Simulation summary

Crystal  Symmetry  Case  Functional  Remark  Work function [eV]
InRhZrMg  No. 216  (110) slab, 4.6 Å slab  vdW-DF-C09  -  3.52
Pt$_3$B$_2$  No. 167  (10$\bar{1}$0) slab, 3.4 Å slab  r2SCAN meta-GGA  -  5.08
SnNbTa  No. 107  (100) slab, 8.8 Å slab  HISS+SOC  -  3.93
ordered In$_{0.25}$Ga$_{0.75}$Se  -  silicon-for-gallium substitution (site 1 of 3) in a sheet, Si doping level: 16.7%  DFT (PBEsol)  doubtful  3.95
In$_5$NiPd$_4$  No. 123  (110) slab, 9.1 Å slab  HSE06 hybrid DFT  -  4.48
AlZnMg$_3$  No. 12  (100) slab, 10.4 Å slab  r2SCAN meta-GGA  -  3.40
MoTi$_3$C$_3$N  No. 160  (11$\bar{2}$0) slab, 4.5 Å slab  r²SCAN+SOC  -  3.96
Hf3TiTe8  R-3m  sheet, 1 layer  rev-vdW-DF2  -  5.01
Ga (gallium)  -  (010) slab, thickness ~12 Å, In replacing the outermost Ga atoms  PBEsol+D4  -  3.98
AlNiPdTi  No. 216  (110) slab, 6.4 Å slab  DFT (PBEsol)  -  4.28
YbNi  No. 62  (010) slab, 9.7 Å slab  BEEF-vdW  -  3.47
CrB-type zirconium monosilicide  -  (100) slab, 5.6 Å slab  HISS  -  3.93
ordered Ta$_{0.5}$Nb$_{0.5}$NiAl$_2$  No. 8  (010) slab, 7.5 Å slab  BEEF-vdW  -  4.35
CuNi$_2$Ti  No. 59  (100) slab, 6.3 Å slab  AM05  -  4.40
Al$_4$CuNi$_2$  No. 160  (11$\bar{2}$0) slab, 4.1 Å slab  HSE06 hybrid DFT  -  4.33
ZrHf$_2$S$_4$Se$_2$  -  neutral missing hafnium atom (site 2 of 2) in a sheet, 36-atom simulation cell  r2SCAN meta-GGA  -  6.58
AlGa$_2$Y$_6$  No. 189  (10$\bar{1}$0) slab, 13.5 Å slab  HSE12s  -  2.77
GeSiC  No. 109  (100) slab, 10.0 Å slab  vdW-DF2  -  4.89
CuNiLa$_2$O$_6$  No. 148  (11$\bar{2}$0) slab, 8.2 Å slab  r2SCAN meta-GGA  -  5.73
InZnBa  No. 12  (010) slab, 10.0 Å slab  DFT-LDA  -  2.58
IrZn8  -  (100) film, about 8 Å thick ({110} on the underlying cubic axes), with Ag for the outermost Zn  r2SCAN meta-GGA  -  4.16
GaZnPdRh  No. 99  (110) slab, 12.9 Å slab  r2SCAN meta-GGA  -  4.84
Fe$_4$ScP$_2$  No. 136  (001) slab, 7.0 Å slab  HSE06 hybrid DFT  doubtful  4.19
BaPt$_2$GeBi  No. 11  (010) slab, 7.0 Å slab  HSE06 hybrid DFT  -  3.51